Simulation summary

compound	symmetry	system	method	remark	net spin moment of the cell [μB]	largest spin moment on one atom [μB]
β-KBiS2	-	neutral Bi vacancy, 28 atoms per supercell	DFT-PBEsol	doubtful: the moment doesn't fit the electron count, so bands are partly filled on this k-mesh	2.761	0.142
TiNbO4	I-4m2	Hf substituting for Ti, 1 in 5	DFT (r2SCAN)	-	3.336	0.486